Rb<sub>2</sub>SrZn<sub>2</sub>Se<sub>4</sub> (rubidium strontium zinc selenide) (space group C2/m) / DFT (PBEsol) / electron band mass 0.21 m_e
Nb3K2RbO9 (space group P3m1) / hybrid DFT (HSE06) / electron band mass 0.92 m_e